Simulation summary

| crystal | space group | method | volume [Å³/atom] |
|---|---|---|---|
| LuRb3BrCl5 | P1, no. 1 | r2SCAN+D3(BJ)-ATM+SOC | 34.3 |
| HfZnCu2Se4 | I-42m, no. 121 | GGA-PBEsol | 22.4 |